Simulation summary

HSE06 on r2SCAN+rVV10 geometries predicts that Y–Ce co-doped polar o-phase Hf0.5Zr0.5O2 (Pca2_1) with Y on 12.5% and Ce on 6.25% of cation sites, compensated by vacancies on 3.12% of O sites (σ = 0, Hf13Zr13Y4Ce2O62 SQS (one configuration), homogeneous P reversal through P4_2/nmc) (remark: not checked against measurements; the polar phase is strongly distorted; a more distorted form of the stress-free polar phase is lower; the reversed state isn't stable) has a ΔE‡ to reach the t phase of 8.7 meV per formula unit. PBEsol on HSE06 geometries predicts that Ge_i in zincblende SiGe (space group #216) (an ordered alloy, charge +1, spin 1/2, about Cs symmetry, nucleus: Si with 4 Ge at 2.40 to 2.51 Å and 1 Si at 2.44 Å, 2.44 Å from the atom with the most spin, mean of 2 alike) (remark: this charge is never the stable one) has a net unpaired spin inside the atomic Voronoi polyhedron of 0.033 electrons. transition-state theory on r2SCAN-D4//PBE0-D3(BJ) gives the gas-phase reaction GaH2(NH2) → GaH + NH3 (remark: not checked against measurements) a log10(k∞/s⁻¹) at 200 °C of -13.4, a log10(k∞/s⁻¹) at 300 °C of -8.6 and a log10(k∞/s⁻¹) at 400 °C of -5.3. r2SCAN+rVV10//rev-vdW-DF2 predicts that the decomposition of surface-bound CH3N to surface-bound CH2N and hydrogen adatom on Mo(110) (remark: not checked against measurements) has an energy change of the surface reaction, each species adsorbed on its own of -0.22 eV. r²SCAN gives O_i in a-In-Ga-O (In:Ga = 1:5) (at a site where it rests at charge 0 as a peroxide ion, with O bonded to Ga at 1.96 Å, Ga at 1.98 Å, and O bonded to In at 2.06 Å, In at 2.26 Å) (remark: a learned potential made the glass; not checked against measurements, and a related check on crystals missed; the RPA puts such levels lower in energy; one site in one model) a (0/2-) level's depth below the conduction band minimum of 1.19 eV. transition-state theory on optB88-vdW//r2SCAN+rVV10 gives tetrakis(dimethylamido)hafnium adsorbed on a full inhibitor layer of p-toluidine (bound by toluidine → C7H8N* + ½ H2; 2.0 per nm²), less one molecule per cell, on clean W(110) (slab cell with a surface area of 1.48 nm²) (remark: not checked against measurements; with estimated vibrations) a 150 °C rate constant for desorption as the intact molecule, as log10(k/s⁻¹) of 12.5. r2SCAN+rVV10//rev-vdW-DF2 gives Mo((CH3)3CN)(N(CH3)2) adsorbed on Si-terminated Mo5Si3(110) (remark: the same calculation in rev-vdW-DF2 missed its lab check; a ligand is bound by another atom than usual) a formation energy referenced to solid Mo and gas-phase CH4, NH3 and H2 of 3.76 eV. HSE06 on r2SCAN+rVV10 geometries predicts that α-PbO2-type TiO2 with 1 La for Ti and 1 F for O in 8 formula units (lowest arrangement found, stress-free, space group P1) (remark: not checked against measurements; the α-PbO2-type cell is partly reconstructed; the α-PbO2-type cell's phonons weren't tested) has a calculated band gap of 4.2 eV. LC-ωPBE-D3(BJ)/SMD//B3LYP-D4 gives the Si–Si bond-breaking reaction between HF2⁻ and SiH(GeH3)2-SiH3, a cluster model for SiGe, in water (with 3 extra explicit water molecules and 1 M etchant, via an associative route) (remark: this method missed its lab check; no saddle was found, so a constrained structure stands in for it) a Gibbs free energy of TS2 (Si–Si bond cleavage) relative to the separated reactants at 25 °C of 136.5 kJ mol⁻¹. HSE06 (partly with r2SCAN force constants) + T-matrix and Boltzmann transport gives La_Si in 3C-carborundum (uncharged, spin magnetic moment 1 μB) (remark: the same calculation in r2SCAN missed its lab check; leaves out scattering by the defect's spin or reorientation; may not be converged in the phonon mesh; from a small supercell, whose images affect the defect strongly) a lattice contribution to the thermal conductivity at 300 K with 1 × 10¹⁷ defects per cm³ of 536 W/(m·K), a 300 K lattice thermal conductivity at a defect density of 1E18 cm-3 of 507 W/(m·K), a κL at 300 K with 1 × 10¹⁹ defects/cm³ of 378 W/(m·K) and a κL at 300 K with 1 × 10²⁰ defects/cm³ of 157 W/(m·K). rev-vdW-DF2//r2SCAN+rVV10 gives AlMe2Cl on the clean, unpassivated InAs(110) surface (intact molecule, surface coverage 0.64 nm^-2) (remark: the same calculation in r2SCAN+rVV10 missed its lab check; counts from the monomer, though the vapour can be largely dimers) an adsorption energy, defined as E(adsorbate/surface) − E(surface) − E(free adsorbate) of -1.36 eV. r2SCAN+rVV10 gives [AlMe2(OiPr)]2 adsorbed on hydroxylated α-Al2O3(0001), with 15.3 bridging OH per nm² (intact molecule, surface coverage 0.73 nm^-2) a q_ads (Bader, net) of 0.01 e and an adsorption-induced vacuum level shift of 0.20 eV. PBEsol gives Nb ad-cluster of 6 atoms on Cu(111) (no chemical reaction with the support) (remark: the same calculation in r2SCAN+rVV10 missed its lab check; a larger cell may hold a lower, longer shape) an energy of the heaped or upright form less the flat-lying form of 0.49 eV. one-shot HSE06 on r2SCAN+rVV10 orbitals and geometries predicts that a free-standing (11-20) film of 10 cation layers cut from wurtzite (P63mc) ZnO (with 1 HF taken up on each face per 29 Å² cell) (remark: not checked against measurements) has a surface energy σ (mean of both faces, relative to the crystal and free HF at 0 K) of 0.3 J m⁻², an energy relative to bulk wurtzite (P63mc) and isolated HF at 0 K of 62.0 meV per cation and an E_ads per HF on the clean slab (negative if exothermic) of -1.268 eV. ωB97M(2)//PBE0-D3(BJ) predicts that the gas-phase reaction Ge(OtBu)4 → Ge(OtBu)3 + OtBu (remark: not checked against measurements) has a bond dissociation enthalpy at 298 K of 401.7 kJ mol⁻¹. r²SCAN gives Rh_i in baddeleyite-type hafnium(IV) oxide (charge state -1) (remark: such values missed their lab check, which had only other elements; the frozen core may make Hf's shifts 10 to 20% too large) a Hf 4f core-electron binding energy shift ΔCEBE referenced to defect-free bulk (initial-state model, mean of 2 atoms at a distance of 2.6 Å from the defect centre) of -0.40 eV, an initial-state Hf 4f ΔBE referenced to the defect-free host (1 atom, distance to defect center 2.7 Å, algebraic minimum over 2 nonequivalent sites at that distance) of -0.43 eV, an initial-state chemical shift of the hafnium 4f binding energy, referenced to the perfect lattice, for the atom with the higher value of 2 distinct kinds lying 2.7 Å from the centre of the defect of -0.21 eV, a Hf 4f binding energy shift relative to defect-free bulk in the initial-state approximation (single atom 2.8 Å from the defect centre) of -0.34 eV, a Hf 4f binding energy shift relative to defect-free bulk in the initial-state approximation (single atom 2.9 Å from the defect centre) of -0.04 eV and a Hf 4f binding energy shift relative to defect-free bulk in the initial-state approximation (single atom 4.9 Å from the defect centre) of -0.36 eV.